* interstitial F in amorphous InGaZnO4 of low density (4.75 g/cm³), charge -1, as a fluoride ion, with F bonded to In at 2.26 Å, In at 2.28 Å: DFT-r2SCAN (remark: a learned potential made the glass) highest harmonic wavenumber of the defect with the host atoms frozen 301 cm^-1, Bader charge on that F atom -0.81 e